When NbN (Fm-3m) (in tension along [110], other stresses relaxed) is calculated with r²SCAN (remark: in r2SCAN the structure is unstable, or nearly so, even before it's strained), the initial modulus of elasticity is 223 GPa.

When a Ga atom (neighbours O at 1.84, 1.86 and 1.92 Å; nearest metal In at 2.90 Å; 1.9 Å from the defect) with the most spin in its sphere at an O vacancy holding one H (charge 0; as H on metal; the missing O was bonded to 1 In and 2 Ga; nearest metals In at 1.8 Å, Ga at 1.9 Å, Ga at 2.4 Å, Zn at 2.8 Å and In at 3.0 Å) in amorphous In-Ga-Zn oxide (In:Ga:Zn = 2:3:1) is calculated with LAK on r2SCAN geometries (remark: not checked against measurements; a learned potential made the glass; the isotropic part lacks core polarization; this form is never the stable one in HSE06), the Ga-69 isotropic HFCC is 1734 MHz, the smallest-magnitude principal value of the ⁶⁹Ga hyperfine tensor is 1671 MHz, the principal ⁶⁹Ga HFCC (middle in magnitude) is 1675 MHz and the ⁶⁹Ga hyperfine tensor eigenvalue of greatest magnitude is 1857 MHz.

We ran rev-vdW-DF2 with spin-orbit coupling on 4-layer WSe2 with AbA BcB CbC BaB stacking (sites lettered from the bottom, anions in capitals) (remark: not checked against measurements) and found that its E_VBM(K) − E_vac (top side) is -5.085 eV, its contribution of layer 1 from the bottom to the valence band maximum is 0.00 %, its contribution of layer 2 from the bottom to the valence band maximum is 0.00 %, its contribution of layer 3 from the bottom to the valence band maximum is 1 %, its contribution of layer 4 from the bottom to the valence band maximum is 99 % and its E_C − E_vac,top at 0.56 of the Γ→K path is -4.127 eV.

We ran r2SCAN+rVV10 on the reaction O-ZrCl3* + H2O + H2O → O-ZrCl2(OH)* + HCl + H2O (co-reactant's ligand exchange; following O-H* + ZrCl4 → O-ZrCl3* + HCl; the grafted Zr is bonded to one O and one OH of the surface) on hydroxylated α-cristobalite SiO2(101) with 4.9 single silanols per nm² (1.63 nm² cell) and found that its lower bound on the imaginary frequency of the transition state is 43 cm^-1.

We ran rev-vdW-DF2//r2SCAN+rVV10 on the reaction Cl* + H* → HCl(g) (recombinative desorption) at the two atoms of one dimer (Si-Cl and Si-H) on Si(001)-2×1, otherwise covered with H, at −3.0% in-plane strain (2.22 nm² cell) (remark: r2SCAN+rVV10 missed its lab check on barriers; the saddle may be that of another motion) and found that its activation energy E_a is 2.52 eV, its ΔE‡_rev (adsorbed products) is 0.02 eV and its effective energy barrier including the desorption step (largest climb from any state to any later state) is 2.79 eV.

We ran rev-vdW-DF2//r2SCAN+rVV10 on the reaction Hf* + F* + Al(CH3)3(g) → Hf(CH3)* + AlF(CH3)2(g) at a top Hf atom (originally bonded to 6 F) on amorphous HfF4 (1.39 nm² cell) (remark: not checked against measurements; one site of one small amorphous model) and found that its reaction energy for uptake of the ligand is 0.20 eV.

When a layer of atomically adsorbed phosphorus on the (110) face of tetragonal MoSi2 terminated by molybdenum and silicon (1.25 nm² cell) is calculated with optB88-vdW//rev-vdW-DF2 (remark: not checked against measurements; at best metastable in rev-vdW-DF2), the mean energy of formation per adsorbate from PH3(g) and H2(g) at 16.8 per nm² is -0.29 eV.

We ran binary-encounter-Bethe (BEB) theory on Hartree-Fock orbitals with an ωB97M-V threshold on gaseous GeMe3(acac) (name: (acetylacetonato)trimethylgermane) (remark: not checked against measurements) and found that its total electron ionization cross section at 70 eV is 25.5 Å², its total electron ionization cross section at 100 eV is 25.1 Å², its total electron ionization cross section at 200 eV is 20.2 Å², its total electron ionization cross section at 500 eV is 12.0 Å² and its total electron ionization cross section at 1000 eV is 7.27 Å².

When the ligand transfer F* + SiHCl(CH3)2 → Cl* + SiHF(CH3)2, which hands Cl to the added Zr atom (originally bonded to 6 F) on β-ZrF4(100) with one added ZrF4 unit (1.54 nm² cell) is calculated with transition-state theory on r2SCAN+rVV10 (remark: this method missed its lab check on barriers; a lower path may exist), the base-10 logarithm of the forward rate per unoccupied site in s⁻¹, from the gas at 1 Torr, 150 °C is -0.9, the base-10 logarithm of the forward rate per unoccupied site in s⁻¹, from the gas at 1 Torr, 250 °C is -0.8, the base-10 logarithm of the forward rate per unoccupied site in s⁻¹, from the gas at 1 Torr, 350 °C is -0.7, the common logarithm of the elementary-step rate constant in s⁻¹ at 150 °C, referenced to the adsorbed state is 4.0, the common logarithm of the elementary-step rate constant in s⁻¹ at 250 °C, referenced to the adsorbed state is 5.5 and the common logarithm of the elementary-step rate constant in s⁻¹ at 350 °C, referenced to the adsorbed state is 6.5.

When an isolated slab with 6 metal-atom layers built from bulk P42/nmc Hf0.5Zr0.5O2 in the (110) orientation (indexed on a 3.6 × 3.6 × 5.2 Å cell, Hf and Zr in alternate planes, at +3% biaxial strain, bare, held to its symmetry) is calculated with r2SCAN+rVV10 (remark: the same calculation in HSE06 missed its lab check; keeps its phase only while its symmetry is held; the k-mesh can miss a band edge), the IP (bulk VBM, average of both sides) is 7.88 eV.

When the dissociation of Si3H8* into SiH3SiH2SiH2* and H* on the Si-terminated TiSi(210) surface (lattice parameters b < c < a) is calculated with RPBE//rev-vdW-DF2 (remark: an adsorbate has partly split; it probably has a faster way to split), the E_a from the adsorbed reactant is 0.27 eV.

When an ordered monolayer of the amine C4H11N (R-NH2 → RNH2*, R = butyl) on adsorbate-free α-Al2O3(0001) is calculated with BEEF-vdW on rev-vdW-DF2 geometries (remark: not checked against measurements; a small difference, which magnifies errors), the incremental reaction energy per added molecule (2.56 → 3.41 nm⁻², negative if exothermic) is -1.3 eV and the incremental reaction energy per added molecule (3.41 → 5.11 nm⁻², negative if exothermic) is -0.8 eV.

We ran r²SCAN on an O atom (bonded to 1 In and 2 Ga; 2.91 Å from the defect) at an O vacancy holding one H (charge -1; as H on metal; the missing O was bonded to 2 In and 1 Ga; nearest metals In at 1.8 Å, In at 2.1 Å, Ga at 2.1 Å, In at 3.7 Å and Ga at 3.7 Å) in a-In-Ga-O (cation ratio In:Ga = 1:1) (remark: such values missed their lab check; a learned potential made the glass; metals trap two of the electrons, and in HSE06 such forms are almost never as stable as charge +1) and found that its ¹⁷O quadrupole coupling constant (C_Q) is 4.33 MHz and its EFG tensor asymmetry is 0.71.

We ran r²SCAN on an O atom (bonded to 4 In; 3.94 Å from the defect) at an O vacancy (charge 0; the missing O was bonded to 4 In; nearest metals In at 1.6 Å, In at 1.8 Å, In at 2.4 Å, In at 2.5 Å and In at 3.7 Å) in amorphous In2O3 (remark: not checked against measurements; a learned potential made the glass; with the core hole its sign may differ) and found that its initial-state O 1s core-level binding energy shift relative to the O average in the defect-free film is 0.07 eV and its initial-state contribution to the O 1s binding energy shift, referenced to the same atom with no defect present is -0.06 eV.

When a surface Ru atom (bonded to 9 Ru, and to B and Cl of the adsorbate; 0.1 Å above the adsorbate-free surface's top heavy atom; one of 3 alike) beside the adsorbed product of the step BCl3 → BCl2* + Cl* on adsorbate-free Ru(0001) (coverage 0.99 per nm²) is calculated with PBEsol ΔSCF on r2SCAN+rVV10 geometries (remark: its lab check passed, but had no case like this; the product may have lower forms), the Ru 3d5/2 core-level binding energy (CLBE, Fermi-level reference, aligned to one measured peak) is 279.79 eV and the ΔBE(Ru 3d5/2) vs. the substrate peak is -0.20 eV.

When the gas-phase dissociative electron attachment e⁻ + HfCp2(OMe) → HfCp2⁻ + OCH3 is calculated with B2GP-PLYP-D3(BJ)//ωB97X-D3(BJ) (remark: not checked against measurements), the thermochemical threshold E_th(0 K) is 4.95 eV.

When a free-standing 2.99 nm thick (100) film of Nb (niobium) (Im-3m, no. 229) (18 atomic layers, 300 K, current along [011]) is calculated with PBEsol + non-self-consistent spin-orbit coupling on rescaled r2SCAN geometries (remark: not checked against measurements), the ballistic conductance normalised to width is 51.2 G₀/nm, the ballistic Landauer conductance per cross-sectional area G/A is 1.34 ×10¹⁵ S/m², the ballistic G/A as a fraction of the bulk value is 0.701 and the ratio of electrical conductivity to that of the bulk for a common constant relaxation time is 0.588.

When an O atom (bonded to 2 In and 1 Ga; to 3 In and 1 Ga without the defect; 3.66 Å from the defect) at interstitial H (charge -1; as H on metal; nearest metals In at 1.9 Å, In at 2.1 Å, In at 2.9 Å, In at 3.0 Å and Zn at 3.4 Å) in amorphous multicomponent oxide with In, Ga and Zn cations in a mole ratio of 4:1:1 is calculated with r²SCAN (remark: not checked against measurements; a learned potential made the glass; usually not the lowest form at this charge; without the cell's charged background, about 0.2 eV higher per unit of positive charge; with the core hole its sign may differ), the initial-state O 1s core-level binding energy shift relative to the O average in the defect-free film is -0.46 eV and the initial-state contribution to the O 1s binding energy shift, referenced to the same atom with no defect present is -0.49 eV.

When a surface Ni atom (bonded to 6 Al and 4 Ni, and to Sn of the adsorbate; 0.1 Å below the adsorbate-free surface's top heavy atom) beside intact adsorbed Sn(NMe2)4 on bare NiAl(110) (coverage 1.08 per nm²) is calculated with r2SCAN+rVV10 (remark: partly dissociated, with a bond stretched by over 18%), the length of the shortest nickel–aluminum bond is 2.42 angstrom, the longest Ni–Al bond length is 2.58 angstrom, the smallest bond length d(Ni–Ni) is 2.75 angstrom, the longest Ni–Ni bond length is 2.93 angstrom and the surface–adsorbate Ni–Sn bond length is 2.48 angstrom.

We ran r2SCAN+rVV10 on a short-circuited SrNbO3(001)/wurtzite Al0.67Sc0.33N(0001)/SrNbO3(001) capacitor with NbO2-terminated electrodes (8 cation planes thick, ordered alloy with zigzag chains of the rarer cation, cubic perovskite SrNbO3 strained to fit the film, abrupt single-domain model, polarity named as it started, at the interface that the polarization points away from) (remark: not checked against measurements; the film didn't stay uniform, so its phase and any polarization are only the starting ones) and found that its Al(film)–Nb(electrode) contacts per unit interface area is 9.6 per nm², its minimum d(Al–Nb) across the interface (film Al, electrode Nb) is 2.96 angstrom, its average contact length d_avg from aluminum in the film to niobium in the electrode is 3.21 angstrom, its Sc(film)–Nb(electrode) contacts per unit interface area is 8.4 per nm², its minimum d(Sc–Nb) across the interface (film Sc, electrode Nb) is 3.02 angstrom and its average contact length d_avg from scandium in the film to niobium in the electrode is 3.41 angstrom.

We ran HSE06 on r2SCAN geometries on an O atom (bonded to 2 In and 2 Zn; 3.90 Å from the defect) at interstitial H (charge +1; as a hydroxyl; nearest metals Zn at 2.4 Å, Zn at 2.6 Å, Zn at 2.6 Å, Zn at 2.6 Å and Zn at 2.7 Å) in a-In-Zn-O (cation ratio In:Zn = 1:2) (remark: such values missed their lab check; a learned potential made the glass; the structure isn't a minimum in HSE06) and found that its ¹⁷O quadrupole coupling constant (C_Q) is 2.21 MHz.

We ran ωB97X-D3(BJ) on the gas-phase oxidative addition Ru(C2H5)Cp(CO) + H2 → RuH2(C2H5)Cp(CO) (remark: a species has a lower, rearranged form) and found that its entropy of reaction at 298 K and 1 bar is -114.3 J/(mol K) and its zero-point energy correction to the reaction enthalpy is 22.2 kJ mol⁻¹.

When CH2CHCH2* → CH2CHCH* + H* on Co/Si-terminated CoSi(100) is calculated with r2SCAN+rVV10//rev-vdW-DF2 (remark: not checked against measurements; the slab's lower magnetic state isn't used), the ΔE_r (each adsorbed species calculated separately) is 0.47 eV.

When a free-standing fluorite-type CeO2 (Fm-3m) nanosheet with (110) faces and 3 cation layers (bare) is calculated with r2SCAN+rVV10 (remark: not checked against measurements), the average bond length d_avg in cation layer 1 from the surface (mean of both sides of the slab) is 2.283 angstrom and the average bond length d_avg in cation layer 2 from the surface (mean of both sides of the slab) is 2.361 angstrom.